Formula & Symmetry & Theory & Result \\
\hline
Na₂BrCl & R3̄m, No. 166 & r²SCAN+rVV10 & density 2.84 g cm⁻³; decomposition energy ΔE_d (compound minus competing phases) 6 meV per atom; cohesion energy 3.23 eV/atom \\
LiTcSn4 & I4/mcm & r²SCAN+rVV10 & E_form -0.14 eV/atom \\